Calculated properties

When the V_Mg-N_O associate in MgO (defect charge +1, Cs point symmetry) is calculated with RPBE at r2SCAN's lattice, the N-O bond distance at the defect site is 1.333 Å.
When the N_O-Hf_Al associate in rhombohedral LaAlO₃ (R3̄c) (q = +2, point group C1) is calculated with RPBE at r2SCAN's lattice, the N-O bond distance at the defect site is 1.542 Å.